Computed values

Q: What does PET-MAD-S 1.6 (machine-learned potential) give for a freestanding sheet of Si4N4Cl3Br?
A: The average in-plane Young's modulus Y2D is 245.1 N/m.

Task: estimate the GGA-PBE result for a sheet of BN.
Answer: average in-plane Young's modulus Y2D 275.3 N/m

Task: estimate the GGA-PBEsol result for a sheet of SrSnO2.
Answer: average in-plane Young's modulus Y2D 33.36 N/m

Task: estimate the GGA-PBE result for a freestanding sheet of tungsten diselenide.
Answer: average in-plane Young's modulus Y2D 115.8 N/m

Q: What does r²SCAN give for a freestanding sheet of phosphorus?
A: The average in-plane Young's modulus Y2D is 86.37 N/m.

Q: What does LDA give for a freestanding sheet of gallium(II) telluride?
A: The average in-plane Young's modulus Y2D is 62.40 N/m.

Q: What does CHGNet 0.3.0 (machine-learned potential) give for a freestanding sheet of vanadium diselenide?
A: The average in-plane Young's modulus Y2D is 36.75 N/m.

Q: What does AM05 give for a freestanding sheet of molybdenum ditelluride?
A: The average in-plane Young's modulus Y2D is 86.17 N/m.

Q: What does r²SCAN give for a sheet of ZrSnP2Cl2?
A: The average in-plane Young's modulus Y2D is 38.28 N/m.

Task: estimate the PBE+D3(BJ) result for a sheet of BiI3.
Answer: average in-plane Young's modulus Y2D 13.15 N/m

Q: What does SevenNet-l3i5 (machine-learned potential) give for a sheet of MgI2?
A: The average in-plane Young's modulus Y2D is 23.29 N/m.

Task: estimate the GGA-PBEsol result for a freestanding sheet of ZrSeTe (remark: doubtful: differences from other cells or methods may come from unequal k-meshes, smearings or other settings).
Answer: average in-plane Young's modulus Y2D 46.25 N/m

Task: estimate the GGA-PBE result for a freestanding sheet of In2SeS.
Answer: average in-plane Young's modulus Y2D 48.74 N/m

Q: What does GGA-PBEsol give for a freestanding sheet of tin(IV) selenide?
A: The average in-plane Young's modulus Y2D is 60.37 N/m.

Q: What does GGA-PBEsol give for a sheet of PtSSe?
A: The average in-plane Young's modulus Y2D is 72.63 N/m.

Q: What does GGA-PBEsol give for a sheet of Zr2S3Se?
A: The average in-plane Young's modulus Y2D is 67.92 N/m.